PET-OMat-S (machine-learned potential) gives a neutral La interstitial in La8SiGe5 [I-4] (28-atom cell, from the pure elements) a formation energy of 1.75 eV.
LDA predicts that a neutral vacant tin site (12-fold site) in Cu₅ScSn₂ [P4/mmm] (32-atom supercell, referenced to the pure elements) (remark: doubtful: it includes the strain energy of another functional's geometry) has a formation energy of 3.19 eV.
HSE06 predicts that neutral interstitial tellurium in BiLi₂Te₄Y [P2/m] (32-atom supercell, referenced to the pure elements) (remark: doubtful: it includes the strain energy of another functional's geometry) has a formation energy of 1.55 eV.
r2SCAN predicts that a neutral manganese-on-calcium antisite in AsCaMn₂N [Cmcm] (30-atom supercell, referenced to the pure elements) has a formation energy of 2.99 eV.
HSE06 gives a neutral vacant lanthanum site in Al₃La₂Pt [R3̄m] (24-atom supercell, referenced to the pure elements) (remark: doubtful: it includes the strain energy of another functional's geometry) a formation energy of 2.44 eV.
rMS-RPBEl predicts that a neutral vacant tungsten site in a sheet of MoSeTe₃W (36-atom supercell, referenced to the pure elements) (remark: doubtful: it includes the strain energy of another functional's geometry) has a formation energy of 3.76 eV.
MACE-MPA-0 (machine-learned potential) gives neutral interstitial strontium in ordered Ba₀.₅Sr₀.₅Mg₂ [F4̄3m] (24-atom supercell, referenced to the pure elements) a formation energy of 2.24 eV.
r2SCAN+rVV10 gives a neutral Pb vacancy (site 1 of 4) in Pb7SnS8 [P4/mmm] (32-atom cell, from the pure elements) (remark: doubtful: a reported test of magnetic order or of stability may not show what is said of it) a formation energy of 2.46 eV.
PET-OMAD-S (machine-learned potential) predicts that a neutral Zr vacancy in ZrNbO4 [C2/m] (36-atom cell, from the pure elements) has a formation energy of 3.18 eV.
SCAN+rVV10 predicts that a neutral Zr-on-Pd antisite in ZrPdIn2 [P4/mmm] (32-atom cell, from the pure elements) (remark: doubtful: it includes the strain energy of another functional's geometry) has a formation energy of 1.21 eV.
PBEsol gives a neutral vacant cadmium site (site 2 of 4) in ordered CdS₀.₇₅Te₀.₂₅ [Pm] (32-atom supercell, referenced to the pure elements) a formation energy of 3.40 eV.
MACE-MPA-0 (machine-learned potential) predicts that a neutral Fe vacancy (site 3 of 6) in Fe6CoPtNi4 [Cm] (36-atom cell, from the pure elements) has a formation energy of 1.61 eV.
r2SCAN+rVV10 predicts that a neutral Cu vacancy in BaSr2Cu [R3m] (28-atom cell, from the pure elements) has a formation energy of -0.46 eV.
AM05 gives a neutral vacant yttrium site in O₅Y₂Zr [C2/c] (32-atom supercell, referenced to the pure elements) (remark: doubtful: it includes the strain energy of another functional's geometry) a formation energy of 13.17 eV.
vdW-DF-C09 predicts that a neutral Sb-on-Rh antisite (4-fold site) in La2MnRh3Sb4 [P-4m2] (30-atom cell, from the pure elements) (remark: doubtful: it includes the strain energy of another functional's geometry) has a formation energy of 2.24 eV.
BEEF-vdW gives a neutral Sn vacancy in La2Ga2Sn [P4/mbm] (30-atom cell, from the pure elements) (remark: doubtful: it includes the strain energy of another functional's geometry) a formation energy of 2.25 eV.
r2SCAN+rVV10 predicts that a neutral vacant nickel site (site 2 of 3) in Ni₃Pt [Cmmm] (nickel-rich, 32 atoms/cell) (remark: doubtful: it includes the strain energy of another functional's geometry) has a formation energy of 1.51 eV.
PBEsol predicts that neutral interstitial phosphorus in As₂PTe₃Y₆ [P1̄] (36-atom supercell, referenced to the pure elements) has a formation energy of 1.72 eV.
TM gives a neutral helium interstitial defect in NbPt₁₂Ti₃ [P4/mmm] (32-atom supercell, referenced to the pure elements) (remark: doubtful: it includes the strain energy of another functional's geometry) a formation energy of 4.04 eV.
PBEsol gives a neutral vacant oxygen site in Fe₄LaO₁₂Sr₃ [Im3̄m] (40-atom supercell, referenced to the pure elements) a formation energy of 2.79 eV.
MS1 predicts that a neutral oxygen interstitial defect in InMg₅Zn₂ [Fmmm] (32-atom supercell, referenced to the pure elements) (remark: doubtful: it includes the strain energy of another functional's geometry) has a formation energy of -4.16 eV.
PBEsol gives a neutral vacant zinc site (next to 4 Te) in CdSTe₂Zn₂ [P3m1] (24-atom supercell, referenced to the pure elements) (remark: doubtful) a formation energy of 2.19 eV.
PBEsol gives a neutral tin-on-silver antisite in AgSn₂ [I4/mmm] (silver-rich, 27 atoms/cell) a formation energy of 0.33 eV.
HSE06 gives a neutral vacant strontium site (16-fold site) in GaSrZn [Imm2] (24-atom supercell, referenced to the pure elements) (remark: doubtful: it includes the strain energy of another functional's geometry) a formation energy of 2.08 eV.
PET-OMAD-S (machine-learned potential) gives a neutral vacant hafnium site (next to 8 Cu) in Cu₂Hf₃Ru [P4/mmm] (24-atom supercell, referenced to the pure elements) a formation energy of 2.19 eV.
PBEsol predicts that a neutral vacant iron site (next to 3 Fe, 1 Mn and 8 Ni) in Fe₃MnNi₄ [P2/m] (32-atom supercell, referenced to the pure elements) (remark: doubtful) has a formation energy of 1.57 eV.
PBEsol predicts that a neutral vacant silver site (next to 9 Ag and 3 Cu) in Ag₄Cu₃ [R3̄m] (silver-rich, 28 atoms/cell) has a formation energy of 0.89 eV.
PBEsol predicts that neutral interstitial nickel in CaCu₄Ni [P6̄m2] (36-atom supercell, referenced to the pure elements) has a formation energy of 1.47 eV.
r2SCAN gives a neutral nitrogen interstitial defect in Be₂Hf [P6/mmm] (hafnium-rich, 36 atoms/cell) a formation energy of -2.20 eV.
SOGGA predicts that a neutral vacant oxygen site in FrInO₂ [I4̄2d] (32-atom supercell, referenced to the pure elements) (remark: doubtful: it includes the strain energy of another functional's geometry) has a formation energy of 3.00 eV.
PBEsol predicts that a neutral vacant rhodium site in GaRhZr₄ [I422] (24-atom supercell, referenced to the pure elements) has a formation energy of 2.62 eV.
HSE06+D3(BJ) gives a neutral Te-on-Se antisite (site 1 of 4) in GaAlTeSe [P3m1] (48-atom cell, from the pure elements) a formation energy of 0.44 eV.